Computed values

formula, case, functional, remark, result
Be-doped rock-salt MgO (8 Be replacing Mg in 16 formula units), "lowest in energy of the arrangements tried, relaxed to σij = 0, I41/a space group", r2SCAN+rVV10, not checked against measurements; the rock-salt cell is probably only metastable; the rock-salt cell is far from its ideal form, relative contribution of O orbitals to the VB edge 0.94; relative contribution of Be orbitals to the VB edge 0.06; O weight at the conduction band minimum (CBM) 0.57; Mg weight at the conduction band minimum (CBM) 0.34; Be weight at the conduction band minimum (CBM) 0.08
perovskite (BaZrO3)_8 cell with 1 H inserted interstitially and Y occupying 1 of the Zr positions, "energetically preferred among sampled configurations, mechanically free, P1 structure", r2SCAN+rVV10, not checked against measurements, relative contribution of O orbitals to the VB edge 0.98; Zr weight at the conduction band minimum (CBM) 0.89; Ba weight at the conduction band minimum (CBM) 0.06; O weight at the conduction band minimum (CBM) 0.05
rock-salt MgO with 2 B for Mg and 1 Mg vacancy in 16 formula units, "lowest arrangement found, stress-free, space group Fmm2", r2SCAN+rVV10, not checked against measurements, relative contribution of O orbitals to the VB edge 0.97; O weight at the conduction band minimum (CBM) 0.53; Mg weight at the conduction band minimum (CBM) 0.40; B weight at the conduction band minimum (CBM) 0.07
"TiO2/SiO2 superlattice (rutile phase, (101) stacking)", "layers alternately 3 and 1 cation planes thick, unstressed cell, SG P21/c", r2SCAN+rVV10, not checked against measurements, relative contribution of O orbitals to the VB edge 0.98; Ti weight at the conduction band minimum (CBM) 0.96
rutile TiO2 with 1 Ga for Ti and 1 interstitial Li in 16 formula units, "lowest arrangement found, stress-free, space group Cm", r2SCAN+rVV10, not checked against measurements; the rutile cell can't hold a distortion that may lower it, relative contribution of O orbitals to the VB edge 0.98; Ti weight at the conduction band minimum (CBM) 0.94; O weight at the conduction band minimum (CBM) 0.06
Be-doped rock-salt ZnO (1 Be replacing Zn in 16 formula units), "fully optimized at 0 GPa, R3m space group", r2SCAN+rVV10, not checked against measurements, relative contribution of O orbitals to the VB edge 0.68; relative contribution of Zn orbitals to the VB edge 0.32; Zn weight at the conduction band minimum (CBM) 0.60; O weight at the conduction band minimum (CBM) 0.38
perovskite BaTiO3 with 4 Na for Ba and 4 Ta for Ti in 8 formula units, "one quasi-random cell, stress-free, space group Cc", r2SCAN+rVV10, not checked against measurements, relative contribution of O orbitals to the VB edge 0.99; Ta weight at the conduction band minimum (CBM) 0.55; Ti weight at the conduction band minimum (CBM) 0.40
rock-salt MgO co-substituted on the Mg site by 1 Nb and 3 Li in 16 formula units, "lowest-energy configuration found, zero stress, space group Fmm2", r2SCAN+rVV10, not checked against measurements, relative contribution of O orbitals to the VB edge 0.98; Nb weight at the conduction band minimum (CBM) 0.76; O weight at the conduction band minimum (CBM) 0.22
Ruddlesden-Popper Ba3Hf2O7, "(001) film at -2% biaxial strain, space group Ccce", r2SCAN+rVV10, not checked against measurements; its symmetry isn't settled, relative contribution of O orbitals to the VB edge 0.98; Ba weight at the conduction band minimum (CBM) 0.87; O weight at the conduction band minimum (CBM) 0.13